LAK predicts that hcp Tb in P6<sub>3</sub>/mmc has a second-order elastic constant C<sub>33</sub> of 80.8 GPa, a second-order elastic constant C<sub>44</sub> of 27.3 GPa and a second-order elastic constant C<sub>66</sub> of 27.9 GPa. In the lab, Tb (P63/mmc) shows a C33 of 72.25 GPa (α, hcp, single crystal, 300 K, adiabatic) and a C44 of 21.4 GPa (α, hcp, single crystal, 300 K, adiabatic).